## Nb$_4$VB$_6$ [Cmmm]
r²SCAN results
magnetisation: 0.007 T
spin polarisation at Fermi level: 1 %